formula	case	method	remark	passivation reaction energy (negative if exothermic) exchanging atoms with orthorhombic S8 and N2 molecules (Fermi level at mid-gap of GaN) [eV]
an N dangling bond (backed by three Ga) with S in place of the N near the interface of SiO2 on the polar faces of GaN	1.0 Å into the GaN from interface 2, the N face, (000-1), of GaN against SiO2	HISS	one site in one model; the defect moves or rebonds away from this site; not checked against measurements	-1.68